the W/O/W sandwich with bcc (001) leads and an O coverage of 14.9 atoms/nm² (stacking from bottom to top, close-packed rows parallel) was studied in PBEsol with spin–orbit coupling + Landauer transport (remark: the same calculation in r2SCAN missed its lab check on sharp joins of pure metals; an idealized interface), where its area-normalized resistance equals 4.05 fΩ m², its mean probability of electron backscattering at the interface equals 76.8 % and its ballistic Landauer conductance per unit area equals 0.1899 ×10¹⁵ S/m².

Within scalar-relativistic r2SCAN, an isolated pair of neutral Ni and Pb atoms (lowest electronic state found) is found to have an energy of the next electron configuration found above the lowest at 1.6 Å separation of 0.25 eV, an energy of the next electron configuration found above the lowest at 1.8 Å separation of 0.75 eV, an energy of the next electron configuration found above the lowest at 2 Å separation of 0.60 eV and an energy of the next electron configuration found above the lowest at 2.2 Å separation of 0.33 eV.

Within HSE, V_O near the interfaces of a HfO₂/SiO₂ bilayer on Si(001) (0.3 Å into the Si from interface 1, the upper (001) face of Si against SiO2, total charge 0, reaction: Si-Si + HF → Si-F + H-Si) (remark: one path at one site in one model; more than one step, with one saddle converged; not checked against measurements) is found to have an ETS − EIS of 1.33 eV and a backward barrier of 1.73 eV.

Within RPBE//rev-vdW-DF2, the reaction Ir(cod)(Cp)* → Ir(cod)* + (Cp)* on Ir(211) (cod: 1,5-cyclooctadiene) (remark: the path may rise further; only an estimate, as no saddle converged; the top lies below the separated reactants or products) is found to have a forward barrier Ea,fwd, referenced to the adsorbed reactant of -0.18 eV and an energy of the activated complex relative to the reactant in the gas phase of -0.11 eV.

Within ωB97M-V//ωB97X-D3(BJ), the gas-phase protolysis Si(CH3)3(N(CH3)2) + N2H4 → Si(CH3)2(N(CH3)2)(NHNH2) + CH4 (remark: this method missed its lab check on activation energies) is found to have a Δ‡H at 298 K (singlet PES, referenced to separated reactants) of 187.5 kJ mol⁻¹.

The reaction InCp → C5H4In* + H* (by C-H scission; InCp = (cyclopentadienyl)indium) on Mo (110), bare (10 Pa gas pressure, 1.12 nm² cell) was studied in transition-state theory on r2SCAN+rVV10 (remark: this method missed its lab check on sticking probabilities; a higher saddle may lie on the way; with estimated vibrations), where its common logarithm of the rate coefficient for the reverse process (per second) at 250 °C equals 4.2 and its log10 of the reaction probability at 250 °C equals 0.0.

tetragonal (P42/nmc) ZrO₂:Sb with Sb at a cation-site fraction of 12.5% and compensating V_O at an O-site fraction of 3.12% (zero external stress, random alloy modelled by one Zr₂₈Sb₄O₆₂ SQS) was studied in r²SCAN (remark: the same calculation in r2SCAN+rVV10 missed its lab check; the tetragonal cell is distorted, and is tetragonal only on average), where its E − E_Pca2_1 equals -21.4 meV per formula unit.

Within r²SCAN, an O atom (bonded to 1 In, 1 Ga and 1 Zn; to 1 In, 1 Ga and 2 Zn without the defect; 2.49 Å from the defect) at interstitial H (charge +1; as a hydroxyl; nearest metals Ga at 2.4 Å, Zn at 2.5 Å, Zn at 2.6 Å, Zn at 3.1 Å and Ga at 3.2 Å) in a-InGaZnO (In:Ga:Zn = 5:1:3) (remark: such values missed their lab check; a learned potential made the glass; includes a lasting rearrangement of the glass) is found to have a ¹⁷O quadrupole coupling constant (C_Q) of -4.92 MHz and a η (EFG) of 0.81.

Within ωB97X-D3(BJ), gaseous SnI3 (name: tin triiodide) is found to have a harmonic normal-mode frequency no. 1 of 6 counted from the lowest of 48 1/cm, a harmonic normal-mode frequency no. 2 of 6 counted from the lowest of 50 1/cm, a harmonic normal-mode frequency no. 3 of 6 counted from the lowest of 70 1/cm, a harmonic normal-mode frequency no. 4 of 6 counted from the lowest of 187 1/cm, a harmonic normal-mode frequency no. 5 of 6 counted from the lowest of 233 1/cm and a harmonic normal-mode frequency no. 6 of 6 counted from the lowest of 233 1/cm.

Within r2SCAN+rVV10, one Ru atom on suspended single-layer 1H-WSe₂ with one O substituting for Se on the upper side (most stable binding configuration) (remark: a lower state that displaces an atom of the sheet isn't counted) is found to have an out-of-plane position relative to the sheet centre plane of 1.27 angstrom, a net Bader charge of Ru of 0.15 e, a Hirshfeld spin population of Ru, N↑ − N↓ of 0.00 μ_B, a total spin magnetic moment of 0 μ_B, a shortest Ru-O distance of 1.96 angstrom and a shortest Ru-W distance of 2.18 angstrom.

Within CCSD(T)//PBE0-D3(BJ), the gas-phase reaction CH3CH(CH3)OH → CH3CHOH + CH3 (remark: not checked against measurements) is found to have a ΔHr(T = 298 K) of 360.8 kJ mol⁻¹.

Within rev-vdW-DF2//r2SCAN+rVV10, the reaction O-[C6H15Si]* + Hf(NMe2)4 → O-Hf(NMe2)3* + [C6H15Si]NMe2 (Hf(NMe2)4 = tetrakis(dimethylamido)hafnium) at a full inhibitor layer of butyl(dimethylamino)dimethylsilane (bound by SiMe2(nBu)(NMe2) + H* → SiC6H15* + C2H7N; 2.1 per nm²), less one molecule per cell, on amorphous SiO₂ surface with an OH density of 4.1 nm⁻² (1.45 nm² of surface per supercell) (remark: not checked against measurements; one patch of a glass that a learned potential made; the slab has a lower form) is found to have a ΔEr for forming the adsorbed products from the non-interacting reactants of -0.37 eV and a reaction energy from the separated reactants to the separated products of -0.06 eV.

Vanadium at the hafnium position in o-HfO₂ (space group Pca2₁, orthorhombic) was studied in DD-RSH-CAM (remark: this method missed its lab check), where its most positive thermodynamically stable charge state equals 1 e.

a single F-for-O substitution in a low-density model of amorphous InGaZnO₄ at 4.75 g/cm³ (O site with Ga–O = 1.80 Å and Zn–O = 1.91, 2.10 Å before defect formation) was studied in HSE (remark: a learned potential made the glass; not checked against measurements; one site in one model), where its transition level ε(+/-) measured down from the CBM equals -0.45 eV.

SiCl4 adsorbed on β-Si3N4(10-10) with 4.5 NH2 and 4.5 NH per nm² (coverage 0.76 per nm², intact) was studied in r2SCAN+rVV10 (remark: not checked against measurements), where its electronic adsorption energy ΔE_ads, exothermic negative equals -0.84 eV.

the gas-phase dissociative ionization e⁻ + NiCpF → NiF + Cp⁺ + 2 e⁻ was studied in ωB97M-V//ωB97X-D3(BJ) (remark: not checked against measurements), where its thermochemical threshold Eth(0 K) equals 11.88 eV.

The ligand transfer F* + In(CH3)3 → CH3* + InF(CH3)2, which hands CH3 to a top La atom (originally bonded to 9 F) on LaF₃(0001) slab (periodic surface cell, 1.33 nm² in area) was studied in RPBE//r2SCAN+rVV10 (remark: r2SCAN+rVV10 missed its lab check on barriers; a higher saddle may lie on the way; no saddle was found), where its overall activation energy with desorption included, taken as the largest climb from any state to a later one equals 1.74 eV.

C on N's site next to a vacancy of O in Si2N2O (space group Cmc21) (charge +2, spin 1/2, about C1 symmetry, nucleus: O with 2 Si at 1.61 to 1.63 Å, 2.77 Å from the atom with the most spin) was studied in PBEsol on HSE06 geometries, where its ¹⁷O Fermi contact term equals -17.7 MHz, its uniaxial hyperfine constant b of the oxygen-17 nucleus (A∥ = a + 2b) equals -3.99 MHz, its ¹⁷O CQ equals -4.76 MHz and its site spin magnetisation (Voronoi-cell integration) equals 0.027 electrons.

the reaction Ru(acac)2* → Ru(CH3C(O)CC(CH3)O)(acac)* + H* on Al-terminated RuAl(100) (acac: acetylacetonate) was studied in harmonic transition-state theory on RPBE//rev-vdW-DF2 (remark: the barrier may be too low, as DFT didn't follow the whole path), where its decadic logarithm of the forward rate coefficient in s⁻¹ at 200 °C equals -5.5, its decadic logarithm of the forward rate coefficient in s⁻¹ at 300 °C equals -2.2, its decadic logarithm of the forward rate coefficient in s⁻¹ at 400 °C equals 0.2 and its log10(k_rev/s⁻¹) at 300 °C, per site at unit coverages equals -4.7.

the Ga(OH)₂(H₂O)-NHGa(OH)₂(H₂O) + 2 HF reaction (aqueous, Ga-N cleavage, GaN cluster model) (pathway with the new ligand coordinating to the metal first, 3 additional explicit waters, preformed etchant complex at 1 mol/L) was studied in LC-ωPBE-D3(BJ)/SMD//B3LYP-D4 (remark: this method missed its lab check; the change with temperature is unreliable; rough, as its top isn't a saddle; the metal has fewer neighbors than in many solids, so may react far more easily than its film; the metal may hold too few waters; ωB97M-V's barriers on metals are below measured ones; forms with a further bridge, which can be much lower, were left out), where its log10 of the Eyring rate constant per bond (s⁻¹) at 80 °C and 1 M preassociated etchant equals 3.4.

HF-mediated Ta–O bond scission in the Ta₂O₅ model cluster TaO(OH)₂-OTaO(OH)₂ in water (pathway with the entering group first bound to the metal, at 1 M etchant with 3 more explicit waters) was studied in ωB97M-V/C-PCM//B3LYP-D4 (remark: this method missed its lab check; the metal has fewer neighbors than in many solids, so may react far more easily than its film; the metal may hold too few waters; ωB97M-V's barriers on metals are below measured ones; forms with a further bridge, which can be much lower, were left out), where its free energy of activation ΔG_act (25 °C, max. rise from reactants or any prior minimum) equals 123.4 kJ mol⁻¹ and its lg(k/s⁻¹) per bond from Eyring theory at 25 °C and c(etchant) = 1 mol/L equals -8.8.

Within optB88-vdW//rev-vdW-DF2, the reaction HCl* → Cl* + H* on Hf/N-terminated HfN(100) (remark: the same calculation in rev-vdW-DF2 missed its lab check; probably too high; no saddle, as the path falls straight to the products; a reactant or product has no intact minimum) is found to have an apparent barrier along the proposed path, referenced to the gas-phase reactant of -0.48 eV.

Within transition-state theory on rev-vdW-DF2//r2SCAN+rVV10 (no better than guessing on published processes), the initial uptake of tricarbonyl(trimethylenemethane)ruthenium with no inhibitor on bare Ru(0001) versus dried amorphous SiO2, with strained, exposed Si and 1.4 free OH per nm² (gas-phase precursor at a pressure of 10 Pa) (remark: this method missed its lab check on sticking probabilities; first steps on ideal surfaces, not a film's selectivity; one patch of a glass that a learned potential made; the limits are for a further step that takes 1 s or no time; the slab has a lower form; this approach missed its lab check on selectivity; uptake on Ru(0001) may be too high; uptake on dried SiO2 is rough) is found to have a lower limit of log10 of the uptake rate on Ru(0001) over that on dried SiO2 (150 °C) of 9.0, a lower limit of log10 of the uptake rate on Ru(0001) over that on dried SiO2 (250 °C) of 8.2, a lower limit of log10 of the uptake rate on Ru(0001) over that on dried SiO2 (350 °C) of 7.7, a upper limit of log10 of the uptake rate on Ru(0001) over that on dried SiO2 (150 °C) of 10.6, a upper limit of log10 of the uptake rate on Ru(0001) over that on dried SiO2 (250 °C) of 12.0 and a upper limit of log10 of the uptake rate on Ru(0001) over that on dried SiO2 (350 °C) of 12.9.

An oxygen interstitial defect (Oᵢ) in zinc-blende Ge₀.₅Si₀.₅ (ordered cell, neutral defect) was studied in HSE (remark: from a small supercell, whose images affect the defect strongly), where its nearest-neighbor O–Si distance equals 1.60 angstrom, its nearest-neighbor O–Ge distance equals 1.79 angstrom, its d(O–Ge) for the 2nd closest Ge atom equals 2.84 angstrom, its d(O–Si) for the 2nd closest Si atom equals 3.01 angstrom and its O–Si distance (3rd nearest Si atom) equals 3.06 angstrom.

gaseous Pt(acac) (name: (acetylacetonato)platinum) was studied in ωB97X-D3(BJ), where its centre-to-ligand Pt–O distance equals 2.037 angstrom and its oxygen–platinum–oxygen angle equals 101 deg.

An In atom (bonded to 6 O; 2.85 Å from the defect) at interstitial H (charge -1; as a hydroxyl; nearest metals In at 2.4 Å, Zn at 2.5 Å, In at 2.5 Å, In at 2.8 Å and In at 2.9 Å) in amorphous In-Ga-Zn oxide (In:Ga:Zn = 4:1:1) was studied in r²SCAN (remark: not checked against measurements; a learned potential made the glass; metals trap two of the electrons, and in HSE06 such forms are almost never as stable as charge +1; includes a lasting rearrangement of the glass; without the cell's charged background, about 0.2 eV higher per unit of positive charge; with the core hole its sign may differ), where its initial-state contribution to the In 1s binding energy shift from the average over In atoms in the defect-free film equals 0.00 eV and its ΔEB(In 1s, initial state) with respect to the same site in the defect-free cell equals -0.38 eV.

bond cleavage in gaseous YCl₂Br⁻ yielding YClBr⁻ and a neutral Cl atom was studied in ωB97M-V//ωB97X-D3(BJ) (remark: not checked against measurements), where its dissociation energy (T = 0 K) equals 5.21 eV.

Within r2SCAN ΔSCF on HSE06 geometries, an O atom (bonded to 4 Hf at 2.03 to 2.32 Å; 2.5 Å from the defect's centre; 3.3 Å into the amorphous HfO2 from the interface) at an O vacancy (charge 0; 4.4 Å into the amorphous HfO2 from the interface) in a stack of a-HfO₂/a-In₃GaZn₂O₈ stack (remark: atoms' shifts narrowly missed their lab check; one small model of the interface) is found to have an O 1s CLS vs. the same atom with the defect absent of 0.06 eV.

Within harmonic transition-state theory on optB88-vdW//rev-vdW-DF2, adsorbed Ti(CH₃)₂Cl₂ + adsorbed H → adsorbed Ti(CH₃)Cl₂ + adsorbed CH₄ on Al-terminated Al₃Ti(110) (remark: the same calculation in rev-vdW-DF2 missed its lab check on barriers) is found to have a log10 of the forward rate constant in s⁻¹ at 200 °C, per site at unit coverages of 3.1, a log10 of the forward rate constant in s⁻¹ at 300 °C, per site at unit coverages of 4.9, a log10 of the forward rate constant in s⁻¹ at 400 °C, per site at unit coverages of 6.2 and a log10(k_rev/s⁻¹) at 300 °C, per site at unit coverages of 0.5.

Within scalar-relativistic Hartree-Fock, an isolated neutral Ti–Se atom pair (ΔE = E_pair − ΣE_atom, lowest electronic state identified) (remark: not checked against measurements) is found to have an interaction energy at a separation of 1.2 Å of 51.22 eV, an interaction energy at a separation of 1.3 Å of 34.37 eV, an interaction energy at a separation of 1.4 Å of 23.20 eV, an interaction energy at a separation of 1.5 Å of 14.91 eV, an interaction energy at a separation of 1.6 Å of 9.109 eV and an interaction energy at a separation of 1.8 Å of 2.419 eV.

gaseous Si(CH2SiMe3)F2 (name: difluoro(trimethylsilylmethyl)silicon) was studied in ωB97M-V//ωB97X-D3(BJ) (remark: not checked against measurements), where its EA (adiabatic) equals 1.83 eV.

the Ru adatom on Si-terminated CsCl-type RuSi(210) (ideal cut, lowest-energy termination) was studied in RPBE (remark: the same calculation in r2SCAN missed its lab check on pure metals' adatoms; a lower path may exist; uses lower magnetic states in which it wasn't relaxed; this ideal face wouldn't be stable in equilibrium), where its migration energy barrier transverse to [001] equals 3.09 eV and its Q⊥ (E_f + Em) for diffusion perpendicular to [001], stoichiometric crystal at 300 °C equals 4.01 eV.